Computed values

formula  symmetry  system  method  result
Ta2NbC3  Pmc21  -  MACE-MPA-0 (machine-learned potential)  G_VRH 83.50 GPa; VRH-averaged elastic modulus E 227.4 GPa; Hill-averaged Poisson ratio 0.362; longitudinal wave velocity of the polycrystalline aggregate 5.910 km/s; S-wave velocity of the polycrystalline material 2.749 km/s; Debye temperature from elastic constants 399.3 K
ScSbSeTe₂  -  two-dimensional (2D) nanosheet, +1.2% biaxial strain in its plane  DFT (PBEsol)  calculated electronic band gap 0.72 eV